Within LDA on r²SCAN+rVV10 geometries, a free-standing (101) slab of polar orthorhombic (Pca21) HfO₂ with 8 cation layers (polarization along c, HCl adsorbed on both sides, 3 per side per 36 Å² surface cell) (remark: not checked against measurements) is found to have a bulk energy difference ΔE, parent phase minus monoclinic (P21/c) phase of 48.6 meV per cation.